CaZn2O3 (space group Pmn21)
functional: HSE
net magnetization: 0.00 μB per atom